{"formula": "La7Pt4Sn2", "sg": "I4cm", "xc": "DFT (r2SCAN)", "magnetization M [μB/atom]": 0.04}
{"formula": "GePd3Si2", "sg": "P2_1/c", "xc": "DFT (r2SCAN)", "magnetization M [μB/atom]": 0.00}
{"formula": "CaLa2S4", "sg": "I-42d", "xc": "DFT (r2SCAN)", "magnetization M [μB/atom]": 0.00}
{"formula": "Cu2O4W", "sg": "C2", "xc": "DFT (r2SCAN)", "magnetization M [μB/atom]": 0.00}
{"formula": "Ag24BO32Si7", "sg": "R3", "xc": "DFT (r2SCAN)", "remark": "the magnetic order is undecided", "magnetization M [μB/atom]": 0.12}
{"formula": "O25P5Si6", "sg": "P1", "xc": "DFT (r2SCAN)", "remark": "the magnetic order is undecided", "magnetization M [μB/atom]": 0.03}
{"formula": "Ca2Fe2O5", "sg": "Pnma", "xc": "DFT (r2SCAN)", "magnetization M [μB/atom]": 0.00}
{"formula": "CuRbS3Zr", "sg": "Pnma", "xc": "DFT (r2SCAN)", "magnetization M [μB/atom]": 0.00}